Simulation summary

With LAK, we obtain for tetragonal Zr₈Ga₂BC (space group P422) (remark: doubtful: it includes the strain energy of another functional's geometry) a Zr₄GaB–Zr₄GaC mixing energy (P4/mcc endmembers as reference) of 4.773 meV per atom.